Simulation summary

[DFT (r2SCAN)] Pd₃Ag₃Au₂ (Pmmm): C_abs/V of a small sphere in water (400–700 nm) = 22 μm²/μm³, C_abs/V of a small sphere in water (700–1350 nm) = 5.9 μm²/μm³